| formula | space group | case | theory | remark | result |
|---|---|---|---|---|---|
| gaseous Hf(OMe) | - | name: methoxohafnium | r2SCAN-D4//ωB97X-D3(BJ) | not checked against measurements | vertical ionization energy 6.22 eV; adiabatic ionization potential 6.10 eV |
| cubic Nb | Im-3m | Nb-site Si impurity at the edge dislocation (b = 1/2⟨111⟩), 1/2⟨111⟩(110) slip system, dislocation line along ⟨112⟩, one defect every 8.0 Å along the dislocation | GGA-PBEsol | the same calculation in r2SCAN missed its lab check in other metals | binding energy to the dislocation (positive = attractive) 0.71 eV |
| rutile TiO2 | - | (001) layer strained 50% of the way to a lattice match with IrO2, symmetry P42/mnm, ideal rutile parent-cell axes, a ≤ b | PBEsol on r2SCAN+rVV10 geometries | not checked against measurements | mean Born effective charge Z*aa of Ti 6.43 e; average Ti Born charge Z* parallel to b 6.43 e; mean titanium Born dynamical charge along c 7.58 e; mean Born effective charge Z*aa of O -3.21 e; average O Born charge Z* parallel to b -3.21 e; mean oxygen Born dynamical charge along c -3.79 e |
| SiO2/Si(110) stack (structure 2) | - | O atom (bonded to 2 Si at 1.62 to 1.65 Å with an angle of 150°; 3.5 Å from the defect's centre; 0.1 Å into the amorphous SiO2 from the interface) at a Si dangling bond (backed by three Si, a centre of the Pb family) (charge 0; spin moment 1 μB; 1.2 Å into the Si from the interface) in a stack | r2SCAN ΔSCF on HSE06 geometries | atoms' shifts narrowly missed their lab check; one small model of the interface; the mean of any spin-split line | O 1s CLS vs. mean BE inside defect-free a-SiO2 -1.00 eV |
| gaseous WCl3(NH2) | - | name: amidotrichlorotungsten | ωB97X-D3(BJ) | - | maximum Hirshfeld atomic spin population for Cl 0.17; Hirshfeld ρ_spin(NH2) 0.08 |
| theta-TaN | P-6m2 | Mn on Ta's site | GGA-PBEsol | not checked against measurements | lowest eigenvalue of the elastic dipole tensor (positive for lattice expansion) -10.6 eV; P2, elastic dipole tensor eigenvalue with P1 ≤ P2 ≤ P3 (positive for expansion) -4.9 eV; largest principal value of the elastic dipole tensor (positive for lattice expansion) -4.9 eV |
| SiI2OCH(CH3)2* → CH3CH(CH3)O* + SiI2* on the Si-terminated C49-TiSi2(021) surface (a < c < b) | - | - | r2SCAN+rVV10//rev-vdW-DF2 | not checked against measurements; an adsorbate has partly split | ΔE_rxn (species adsorbed separately) -0.53 eV |
| alpha-cristobalite SiO2 (101) surface, single silanol coverage 4.9 /nm² | - | reaction O-H* + HfI4 → O-HfI3* + HI (first ligand exchange), A = 1.63 nm² per surface cell | RPBE//r2SCAN+rVV10 | not checked against measurements | reactant adsorption energy (negative if bound) 0.18 eV; E_rxn (separated products vs. separated reactants) 0.02 eV; reaction energy for the lowest-energy site found, between separated reactants and separated products 0.19 eV; reaction energy from separated reactants to adsorbed products, before desorption 0.11 eV; energy of desorption of the gaseous product -0.09 eV |
| initially bare InP(110), after adsorbing 8.2 F per nm² | - | reaction 1/2 F2(g) → F(surface), 1.47 nm² cell | rev-vdW-DF2//r2SCAN+rVV10 | r2SCAN+rVV10 missed its lab check on metals; a rebuilt layer, which a real surface needn't reach | coverage-averaged reaction energy, 0 → this coverage -3.31 eV; average ΔE of reaction over the coverage range from 5.4 per nm² to the present coverage -3.37 eV |
| VN | P-6m2 | dissolved Ru, rich limits set by the pure elements or spontaneous vacancies, ignoring other compounds | PBEsol on r2SCAN geometries | the same calculation in r2SCAN missed its lab check; this route is in doubt | equilibrium activation energy for diffusion by the N vacancy mechanism, relative to its most stable site (V-rich limit) 7.06 eV; equilibrium activation energy for diffusion by the N vacancy mechanism, relative to its most stable site (N-rich limit) 15.33 eV |
| first transition state in the aqueous cleavage of the Si-C bond of Si(OH)3-CH2Cl (a cluster model of a low-k film, as made or after a plasma) by F⁻ | - | 3 further explicit waters, etchant at 1 mol/L, associative path; at this point: Si-F forms | B3LYP-D4/C-PCM | - | length of the Si–C bond to the leaving group 1.895 angstrom; magnitude of the imaginary frequency ν‡ 117 1/cm; d(Si–F) of the forming bond 2.194 angstrom; angle between the forming bond and the leaving-group bond 77 deg |
| amorphous In-Ga-Zn oxide (In:Ga:Zn = 3:2:1) | - | O atom (bonded to 2 In and 1 Ga; 3.01 Å from the defect) at an O vacancy (charge +2; the missing O was bonded to 2 In, 1 Ga and 1 Zn; nearest metals Zn at 2.5 Å, In at 2.8 Å, Ga at 2.8 Å, In at 3.3 Å and In at 3.5 Å) | LAK on r2SCAN geometries | such values missed their lab check; a learned potential made the glass; includes a lasting rearrangement of the glass | ¹⁷O quadrupole coupling constant (C_Q) 5.01 MHz |
| an N vacancy near the interface of SiO2 on GaN(1-100) | - | 6.2 Å into the GaN from interface 2, at a site bonded to 4 Ga | HISS | one site in one model; the same calculation in HSE06 missed its lab check | +3/+1 CTL relative to the GaN VBM 0.73 eV; +1/0 CTL relative to the GaN VBM 3.51 eV; 0/-1 CTL relative to the GaN VBM 3.63 eV |
| gas-phase dissociation MoCp2H2 → MoCp2H + H | - | - | B2GP-PLYP-D3(BJ)//ωB97X-D3(BJ) | not checked against measurements | energy required to break the bond at T = 0 K 2.88 eV |
| P63mc phase of GaN incorporating 2.7×10²¹ Sn atoms per cm³ in place of 6.25% of its Ga atoms | - | non-SOC calculation, ordered array of neutral impurities, host at its undoped r2SCAN lattice constants | LAK on r2SCAN geometries | not checked against measurements | EF − EC (rigid-band approximation, undoped host at the same electron concentration) 1.853 eV; rigid-band density of states at the Fermi level of the undoped host at the same electron concentration 3.6e+21 per eV per cm³ |
| clean (111) facet of Cu | - | (cyclopentadienyl)tris(dimethylamido)hafnium adsorbed on a full inhibitor layer of butanethiol (bound by BuSH → C4H9S* + ½ H2; 6.1 per nm²), less one molecule per cell,, A = 1.48 nm² per cell | transition-state theory on rev-vdW-DF2//r2SCAN+rVV10 | not checked against measurements; with estimated vibrations | base-10 logarithm of the rate constant for desorption of the intact molecule in s⁻¹ at 150 °C 12.8 |